Computed values

| formula | symmetry | case | method | remark | ΔE$_{sub}$ [eV] |
|---|---|---|---|---|---|
| orthorhombic Li$_{3}$ClI$_{2}$ | Imm2 | Se substituting for I, substituted fraction x = 1/10 | HSE06 | - | 2.04 |
| SrMg4Zn | Pmma | Cd substituting for Mg (next to 6 Mg, 4 Sr and 2 Zn), 1 in 16 | PBEsol | - | -0.27 |
| monoclinic Hg$_{3}$Zn$_{4}$Te$_{7}$ | Cm | Al substituting for Zn (site 1 of 4), substituted fraction x = 1/12 | PBEsol | doubtful | 0.65 |
| monoclinic Fe$_{5}$Co$_{3}$Pt$_{8}$ | Pm | Ga substituting for Fe (site 3 of 5), substituted fraction x = 1/10 | MACE-MPA-0 (machine-learned potential) | - | -0.63 |
| tetragonal FeIr$_{3}$ | P4/mmm | Ca substituting for Fe, substituted fraction x = 1/8 | r2SCAN | doubtful | 0.90 |
| trigonal Cs$_{3}$As$_{2}$Cl$_{9}$ | P$\bar{3}$m1 | Ba substituting for Cs (site 2 of 2), substituted fraction x = 1/6 | HSE06 | - | -1.07 |
| rhombohedral In$_{7}$Te$_{10}$ | R32 | Cu substituting for Te (site 4 of 5), substituted fraction x = 1/20 | optB88-vdW | doubtful: it includes the strain energy of another functional's geometry | 2.27 |
| Pb3O4 | Pbam | As substituting for Pb (site 1 of 2), 1 in 12 | SOGGA | doubtful: it includes the strain energy of another functional's geometry | -0.65 |
| tetragonal TiZnIn$_{2}$ | P4/mmm | Au substituting for Zn, substituted fraction x = 1/8 | PBEsol | - | -0.62 |
| tetragonal CoPt$_{2}$Ni$_{2}$ | I4mm | Au substituting for Pt (next to 4 Co, 4 Ni and 4 Pt), substituted fraction x = 1/10 | MACE-MPA-0 (machine-learned potential) | - | 0.67 |
| wolframite-type MgMoO$_{4}$ | P2/c | Cr substituting for Mo, substituted fraction x = 1/4 | SCAN+rVV10 | doubtful: it includes the strain energy of another functional's geometry | 2.95 |
| beta-Ti3Au | Pm-3n | Zn substituting for Ti, 1 in 24 | PBEsol | - | 0.79 |
| pyrite-type PbO2 | Pa-3 | In substituting for Pb, 1 in 8 | SevenNet-l3i5 (machine-learned potential) | - | -0.57 |
| tetragonal TiAlN | I$\bar{4}$m2 | Cr substituting for Ti, substituted fraction x = 1/10 | SevenNet-0 (machine-learned potential) | - | 1.14 |
| cubic MgZrF$_{6}$ | - | vanadium substituting for Zr, substituted fraction x = 1/4 | HSE06 | doubtful: it includes the strain energy of another functional's geometry | 4.46 |
| tetragonal TaCuZn$_{2}$ | P4mm | Li substituting for Zn (next to 4 Ta and 8 Zn), substituted fraction x = 1/16 | HSE06 | - | 0.50 |
| Sr2HfPtO6 | C2/m | Bi substituting for Hf, 1 in 4 | r2SCAN | doubtful | 9.18 |
| Chevrel-phase Mo$_{3}$Te$_{4}$ | - | N substituting for Te (3-fold site), substituted fraction x = 1/16 | PBEsol | - | 0.90 |
| monoclinic Sc$_{2}$Se$_{3}$ | C2/m | I substituting for Se (site 1 of 2), substituted fraction x = 1/18 | WC | doubtful: it includes the strain energy of another functional's geometry | 0.40 |
| tetragonal MnAu$_{2}$Ag | I$\bar{4}$m2 | Pd substituting for Ag, substituted fraction x = 1/9 | PET-OMat-S (machine-learned potential) | - | -0.62 |
| Ga5Al3N6As2 | P3m1 | Ge substituting for As (next to 4 Ga), 1 in 6 | LDA | doubtful: it includes the strain energy of another functional's geometry | 0.03 |
| Na2ZnSn2S6 | Fdd2 | Li substituting for Na, 1 in 8 | optPBE-vdW | doubtful: it includes the strain energy of another functional's geometry | 0.08 |
| monoclinic In$_{3}$SbTe$_{6}$ | P2$_{1}$/m | I substituting for Te (site 1 of 6), substituted fraction x = 1/24 | SCAN+rVV10 | doubtful: it includes the strain energy of another functional's geometry | -0.04 |
| tetragonal Cs$_{2}$ThBrI$_{5}$ | I4mm | Ra substituting for Cs, substituted fraction x = 1/8 | PBEsol | - | 0.73 |